r2SCAN predicts that the (110) surface of BaTiV2O8 (C2/m) (14.1 Å film) (remark: doubtful: the cell isn't fully relaxed) has a calculated band gap E_g of 1.31 eV.
r2SCAN gives hexagonal lutetium oxyselenide (11-20) (P63/mmc) (slab thickness = 7.4 Å) a calculated band gap E_g of 2.66 eV.
r2SCAN+SOC gives cubic diyttrium carbide (Fd-3m) a calculated band gap E_g of 0.00 eV. When Y2C (R-3m) is measured, the band gap is 0 eV (metallic, no gap).
HSE06+D3 predicts that trigonal GaHgTeI (P3m1) has a calculated band gap E_g of 1.56 eV.
PBEsol gives rhombohedral Ga2ZnPdSc4 (11-20) (R-3m) (slab thickness = 9.3 Å) a calculated band gap E_g of 0.00 eV.
HSE06 gives tetragonal CoIr2Ru (100) (I4/mmm) (slab thickness = 7.5 Å) a calculated band gap E_g of 0.00 eV.
HSE06 predicts that orthorhombic ordered Ga0.125Al0.875As (Pmm2) has a calculated band gap E_g of 2.10 eV.
HISS gives monoclinic SnIr2Sr2 (C2/c) a calculated band gap E_g of 0.00 eV.
HSE06 predicts that CdZn4SeS3Te (C2) has a calculated band gap E_g of 1.42 eV.
optB88-vdW gives tetragonal GaIr2TiLa (100) (I-4m2) (slab thickness = 6.1 Å) a calculated band gap E_g of 0.00 eV.
r2SCAN+rVV10 gives rhombohedral Al2Zn2Pd3 (0001) (R-3m) (slab thickness = 20.4 Å) a calculated band gap E_g of 0.00 eV.
PBEsol predicts that orthorhombic CdMgSSe (100) (Pmn21) (slab thickness = 10.4 Å) has a calculated band gap E_g of 2.14 eV.
optPBE-vdW gives SrO (P42/mnm) a calculated band gap E_g of 2.26 eV. Measurements on SrO (Fm-3m) find a band gap of 6.0 eV.
HSE06 predicts that monoclinic Sn3Cu8 (C2/m) has a calculated band gap E_g of 0.00 eV.
PBEsol gives the (010) surface of SnGeSi (Imma) (6.3 Å film, hydrogen-capped) a calculated band gap E_g of 0.33 eV.
HSE12 predicts that orthorhombic Cd2Ba (Imma) has a calculated band gap E_g of 0.00 eV.